r²SCAN gives As1 Ga4 In2 P5 (space group #8) a volume per atom of 22 A^3/atom.
PBEsol gives Ga on the Sn site (Ga(Sn)) in Si9 Sn1 (space group #119) (sublattice concentration 1/5) an a of 3.896 Å, a c of 27.88 Å, an average of the 4 shortest interatomic distances from the doping site of 2.405 Å and a ΔV/V (per-atom volumes) of -0.832 %.
PBEsol predicts that the (110) surface of KFe2S3 (space group Cmcm) (6.7 Å film) (remark: doubtful) has a DOS within ~0.2 eV of E_F of 0.489 states/eV per atom.
LDA gives Mo1 Se1 Te1 (space group #164) a computed E_g^dir of 1.227 eV.
PBE predicts that a neutral Pd vacancy (V(Pd)) in As2 Ba1 Pd2 (space group #10) (30-atom cell, μ_i = μ_i(pure element)) (remark: doubtful: it includes the strain energy of another functional's geometry) has a formation enthalpy of 0.7 eV.
HSE06@PBE gives C on the N site (C(N)) (site 1 of 2) in beta-trisilicon tetranitride (sublattice concentration 1/16) a computed widest band gap in the vicinity of the Fermi level of 2.424 eV, a computed ε(lowest unoccupied) − ε(highest occupied) of 1.717 eV, a net μ_spin per cell of 1 μ_B and a maximum spin magnetic moment on a single atom of 0.228 μ_B. Measurements on undoped Si3N4 (amorphous) find a band gap of 5.0 eV (approximate value).
HSE06 predicts that neutral antisite Te on the Se sublattice (Te(Se)) (next to 4 Cd) in Cd3 Hg2 Se2 Te3 (space group #8) (30 atoms per supercell) has a computed widest band gap in the vicinity of the Fermi level of 0.208 eV and a computed ε(lowest unoccupied) − ε(highest occupied) of 0.208 eV.
Stillinger-Weber (force field) gives ZnCdTe2 (space group P-4m2) a volume per atom of 31 A^3/atom.
PBE gives a neutral C interstitial defect (C(i)) in Ir3 La1 (space group #12) (36 atoms per supercell) a DOS within ~0.4 eV of E_F of 0.831 states/eV per atom.
PBE predicts that the (100) surface of Si2 Ti1 Zr1 (space group #31) (7.5 Å thick film) has a surface energy of 1.8 J m-2.
r²SCAN+D3(BJ)-ATM predicts that the (010) surface of Nb1 O5 Ta1 (space group #11) (3.8 Å thick film) has a CBM depth below vacuum of 3.8 eV.
PBE+D3(BJ) gives the (11-20) surface of Cs1 H2 Rb1 (space group #166) (6.6 Å thick film) a CBM depth below vacuum of 0.7 eV.